First-principles data

## surface dissociation step Ti(CH3)(NH3)Cl3* + * → Ti(CH3)(NH2)Cl3* + H* on N/Ti-terminated TiN(100)
harmonic transition-state theory on RPBE//rev-vdW-DF2 results
log10 of the forward rate constant in s⁻¹ (200 °C): -1.5
log10 of the forward rate constant in s⁻¹ (300 °C): 0.9
log10 of the forward rate constant in s⁻¹ (400 °C): 2.6
log10 of the backward rate constant in s⁻¹ (300 °C, per site at unit coverages): 3.7

## amorphous phase of In-Ga-Zn-O with 1:3:6 cation stoichiometry, Zn atom (neighbours O at 1.89 and 1.90 Å; nearest metal Zn at 2.63 Å; 1.75 Å from the defect) with the most spin in its sphere at an O vacancy holding one H (charge 0; as H on metal; the missing O was bonded to 1 Ga and 3 Zn; nearest metals Zn at 1.6 Å, Zn at 1.7 Å, Zn at 1.8 Å, Zn at 3.5 Å and Zn at 3.5 Å)
HSE06 on r2SCAN geometries results
remark: not checked against measurements; a learned potential made the glass; the isotropic part lacks core polarization; this form is never the stable one in HSE06
isotropic ⁶⁷Zn hyperfine coupling: 474 MHz
principal ⁶⁷Zn hyperfine value (smallest in size): 461 MHz
principal ⁶⁷Zn hyperfine value (middle in size): 465 MHz
principal ⁶⁷Zn hyperfine value (largest in size): 496 MHz

## the aqueous oxidation of the Ge-H bond of GeF3-H by peracetic acid, 3 further explicit waters, etchant at 1 mol/L, multistep oxidation
ωB97M-V/SMD//B3LYP-D4 results
remark: this method missed its lab check; probably too high, as this functional overestimates saddles with a long O-O bond
Gibbs energy of the third transition state relative to the separated reactants (Ge-O forms, H-O forms, Ge-H breaks, O-O breaks and 2 H transfers, 25 °C): 108.2 kJ/mol

## atomic C on Cu(111)
r2SCAN+rVV10//rev-vdW-DF2 results
remark: the same calculation in rev-vdW-DF2 missed its lab check
formation energy (against CH4(g) and H2(g)): 3.93 eV

## TS for inward diffusion of N at Rh(110), 1.6 nitrogen atoms nm⁻², on the path linking the energetically preferred surface and subsurface (to 2.15 Å depth) positions
rev-vdW-DF2 results
largest displacement of a host atom: 0.91 Å
strain energy of the host lattice: 1.30 eV

## third transition state in the aqueous cleavage of the Si-O bond of Si(OH)F2-OSiH3 (a cluster model of SiO2) by HF2⁻ with NH4⁺, 3 further explicit waters, etchant at 1 mol/L, its parts already together, associative path; at this point: 2 H transfers
B3LYP-D4/C-PCM results
Si-O distance (bond to the leaving group): 1.793 Å
magnitude of the imaginary frequency: 668 cm-1

## halite-type Ga0.75Sc0.25N with gadolinium replacing 12.5% of the host cations, fully relaxed, single Ga30Sc12Gd6N48 SQS
LDA results
remark: not checked against measurements
lattice constant a: 4.402 Å

## the gas-phase dissociation AlH(OH)2⁻ → AlH(OH)⁻ + OH
ωB97M-V//ωB97X-D3(BJ) results
remark: not checked against measurements; the ion is at best metastable
dissociation energy at 0 K: 4.31 eV

## thermal ALD process for WSi2 with W(CH3)6 as the first precursor and SiH3Cl as the second reactant on Si-terminated tetragonal WSi2(112), doses: 10 Pa for 2 s then 100 Pa for 10 s, with 5 s purges
a mean-field microkinetic model on optB88-vdW//rev-vdW-DF2 (worse than guessing on published processes) results
remark: this model missed its lab check; growth from the precursor alone may be false; the model has no sink for the precursor's carbon, so any that stays limits growth; some by-products' volatility is assumed; saturation is unsure, as dense layers rebuild the surface; self-limited growth, with solid SiC favoured; the precursor alone deposits more if its residues can form a compound
net Si growth per cycle (300 °C): 0.56 atoms/nm²
net W growth per cycle (300 °C): 0.28 atoms/nm²
net Si growth per cycle (400 °C): 1.9 atoms/nm²
net W growth per cycle (400 °C): 0.95 atoms/nm²

## polar-face SiO2/4H-SiC structure with one Si atom near the interface replaced by C, 1.4 Å beneath the SiO2-covered (000-1) C face of 4H-SiC, interface 2, site coordinated to 4 C
HSE results
remark: one site in one model; one charge is only metastable; this method missed its lab check
transition level above valence band of amorphous SiO2 (0/-1): 6.00 eV
transition level below conduction band of amorphous SiO2 (0/-1): 1.47 eV

## aqueous oxidation of the Si-H bond of Si(OSiH3)(SiH3)(OH)-H (a cluster model of silicon with oxygen) by HO2⁻, with 3 extra water molecules treated explicitly, 1 mol L⁻¹ etchant, oxidation via a multistep mechanism
r2SCAN-D4/SMD//B3LYP-D4 results
remark: this method missed its lab check
Gibbs energy of the reactant complex relative to the separated reactants (25 °C): -20.9 kJ/mol
Gibbs energy of the first transition state relative to the separated reactants (Si-O forms, 25 °C): 16.3 kJ/mol
Gibbs energy of the intermediate relative to the separated reactants (adduct, 25 °C): -9.0 kJ/mol
Gibbs energy of the second transition state relative to the separated reactants (H-O forms, Si-H breaks and O-O breaks, 25 °C): -6.5 kJ/mol
Gibbs energy of the product complex relative to the separated reactants (25 °C): -466.0 kJ/mol

## alpha-quartz SiO2 [P3221], interstitial Fe, charge +1, spin 3/2, about C2 symmetry, nucleus: Si with 4 O at 1.60 to 1.65 Å, 3.25 Å from the atom with the most spin, mean of 2 alike
HSE results
remark: the isotropic part lacks core polarization
isotropic ²⁹Si hyperfine coupling a: -0.27 MHz
axial ²⁹Si hyperfine coupling b (A∥ = a + 2b): -0.44 MHz

## a-InGaO (In:Ga = 1:1), O atom (bonded to 1 In and 2 Ga; 3.13 Å from the defect) at interstitial H (charge -1; as a hydroxyl; nearest metals Ga at 2.6 Å, In at 2.6 Å, In at 2.6 Å, In at 2.7 Å and In at 3.2 Å)
HSE06 on r2SCAN geometries results
remark: such values missed their lab check; a learned potential made the glass; it may ionize in a larger cell; metals trap two of the electrons, and in HSE06 such forms are almost never as stable as charge +1; the sign means little, as η is near 1
quadrupole coupling C_Q of ¹⁷O: 4.25 MHz

## a-Al2O3 (7.2 OH/nm²), intact adsorbed HF, adsorbed at an areal density of 0.90/nm²
r2SCAN on r2SCAN+rVV10 geometries results
remark: one small patch, and a learned potential made the glass; the surface is metastable, as it has a lower form; at best metastable, as a reacted form is lower
shift of the vacuum level by the adsorbate (relative to the adsorbate-free surface): 0.38 eV

## SiO2 on Si0.75Ge0.25(110) strained to Si, O atom (bonded to 2 Si at 1.62 Å with an angle of 121°; 5.1 Å into the amorphous SiO2 from the interface) in a stack
HSE06 ΔSCF results
remark: atoms' shifts narrowly missed their lab check; one small model of the interface
core-level O 1s binding-energy shift (relative to the mean line inside the amorphous SiO2): -0.06 eV

## hexagonal Rh3Y [P6_3/mmc], r2SCAN-relaxed structure
LAK results
mean Fermi velocity: 4.04 ×10⁵ m/s

## Zn-doped tetragonal (P42/nmc) Hf0.5Zr0.5O2 with Zn on 3.12% of cation sites and compensating vacancies on 1.56% of O sites, in-plane lattice fixed to the polar phase's (111) plane at 0% biaxial strain, most stable orientation of this phase, one Zr16Hf15ZnO63 special quasirandom structure
r2SCAN+rVV10 results
mean Bader charge of Zn: 1.36 e
mean Bader charge of Hf: 2.73 e
mean Bader charge of Zr: 2.70 e
mean Bader charge of O: -1.36 e

## diamond cubic Si [Fd-3m], C on Si's site next to Pt on Si's site, charge -1, spin 1/2, about Cs symmetry, nucleus: Si with 3 Si at 2.37 Å and 1 Pt at 2.40 Å, 2.4 Å from the atom with the most spin
DD-PBE0 on HSE06 geometries results
net spin on the atom (in its Voronoi cell): 0.172 electrons

## gaseous Mo(SiH2F)F4
ωB97M-V//ωB97X-D3(BJ) results
ground-state spin multiplicity: 2

## antipolar orthorhombic (Pbca) ZrO2 with Gd on 6.25% of the cation sites and compensating vacancies on 1.56% of the O sites, clamped to the polar phase's (001) plane at -1% biaxial strain, in its own lowest orientation, one quasi-random Zr30Gd2O63 cell
r2SCAN+rVV10 results
remark: not checked against measurements
energy relative to the polar Pca21 film: -11.8 meV per formula unit

## gas-phase reaction Zn(OiPr)2 + NH3 → Zn(NH2)(OiPr) + iPrOH
ωB97M(2)//PBE0-D3(BJ) results
remark: not checked against measurements; the saddle lies below the separated products; the reactants first form a complex; the barrier from the reactants' complex may be much higher
activation enthalpy at 298 K (one step, from separated reactants): -0.3 kJ/mol

## gaseous MoF2Cl4⁻, doublet, anion of: tetrachlorodifluoromolybdenum
ωB97X-D3(BJ) results
Hirshfeld charge on the Mo atom: 0.71 e
Hirshfeld charge on each F atom: -0.23 e
Hirshfeld charge on each Cl atom: -0.31 e
Hirshfeld spin population on the Mo atom: 0.78
Hirshfeld spin population on each F atom: -0.01
Hirshfeld spin population on each Cl atom: 0.06

## monoclinic HfO2, ruthenium interstitial, under the most favourable growth conditions for the dopant, Δμ_Ru = 0 eV relative to the elemental phase
r2SCAN with HSE06 band edges results
remark: a lower state may be missing; the defect may not keep this charge in a larger cell; an unsure finite-size correction; not checked against measurements
formation energy with Fermi level at valence band top (charge +6): -3.67 eV

## graphite(0001) surface, one impact of a neutral 5 eV Ar atom, incident axis tilted 60° from the surface normal, two top-layer C atoms 1.79 and 1.37 Å off axis, slab T = 0 K, depth from the top host atom (+ below, − above)
r2SCAN molecular dynamics results
remark: the total energy wasn't well conserved; one trajectory, not a mean
kinetic energy of the slab (at 223.5 fs): 0.91 eV

## gas-phase oxidative addition Ir(EtCp)(CO) + H2 → IrH2(EtCp)(CO)
collision theory for hard spheres 5 Å across results
remark: not checked against measurements; no saddle was found, and the real rate may be far lower; needs a change of spin, so may be far slower; may be far slower at low pressure
log10 of an upper bound on the rate constant in cm³ molecule⁻¹ s⁻¹ (100 °C, singlet path, high-pressure limit): -8.8
log10 of an upper bound on the rate constant in cm³ molecule⁻¹ s⁻¹ (200 °C, singlet path, high-pressure limit): -8.8
log10 of an upper bound on the rate constant in cm³ molecule⁻¹ s⁻¹ (300 °C, singlet path, high-pressure limit): -8.7
log10 of an upper bound on the rate constant in cm³ molecule⁻¹ s⁻¹ (400 °C, singlet path, high-pressure limit): -8.7

## gadolinium-doped wurtzite AlN (33.3% of cation sites), (0001) film, in-plane biaxial strain -2%, a single quasi-random Al32Gd16N48 configuration
r²SCAN results
remark: not checked against measurements
longitudinal sound speed along c at open circuit: 7.07 km/s

## amorphous In-Ga-Zn oxide (In:Ga:Zn = 5:1:3), O atom (bonded to 2 In and 2 Zn at 1.94 to 2.40 Å), defect-free, quenched sample 3
LAK on r2SCAN geometries results
remark: such values missed their lab check; a learned potential made the glass
quadrupole coupling C_Q of ¹⁷O: -1.43 MHz

## elementary step SiI3N(CH3)2* → N(CH3)2* + SiI3* over the Si termination of C49-TiSi2(021) indexed with a < c < b
rev-vdW-DF2 results
remark: this method missed its lab check; only an estimate, as no saddle converged
activation barrier from the adsorbed reactant: 1.31 eV
energy of the transition state relative to the gas-phase reactant: 0.41 eV

## isolated Ru adatom on one W layer pseudomorphic with Mo(110)
transition-state theory on RPBE with r2SCAN+rVV10's prefactor results
remark: not checked against measurements; the added element's arrangement is assumed
rate per path of hopping in the easiest direction (25 °C): 0.057 s⁻¹
rate per path of hopping in the easiest direction (100 °C): 29 s⁻¹
rate per path of hopping in the easiest direction (250 °C): 36000 s⁻¹
rate per path of hopping in the easiest direction (400 °C): 1.9e+06 s⁻¹

## the gas-phase dissociative ionization e⁻ + SnCl4(thf) → SnCl3(thf)⁺ + Cl + 2 e⁻, thf: tetrahydrofuran
PBE0-D3(BJ)//ωB97X-D3(BJ) results
remark: not checked against measurements
thermochemical threshold energy at 0 K: 10.14 eV

## gas-phase reaction GeCl3(OtBu) → GeCl3(OH) + Me2C=CH2
transition-state theory on CCSD(T)//PBE0-D3(BJ) results
remark: not checked against measurements
log10 of the high-pressure rate constant in s⁻¹ (200 °C): -9.1
log10 of the high-pressure rate constant in s⁻¹ (300 °C): -5.0
log10 of the high-pressure rate constant in s⁻¹ (400 °C): -2.2

## polar orthorhombic ZrO2 (space group 29) with cation-site Tb at 6.25% and compensating O vacancies on 1.56% of the O sublattice, 0 GPa, Zr30Tb2O63 quasirandom supercell, single configuration, single domain, 1-axis on the long axis, 3-axis on the polarization vector as defined from cubic fluorite
LDA results
remark: not checked against measurements
piezoelectric constant e33: -1.31 C/m²
piezoelectric constant e31: 0.08 C/m²
piezoelectric constant e32: -1.54 C/m²
piezoelectric constant e15: 0.06 C/m²
piezoelectric constant e24: 0.92 C/m²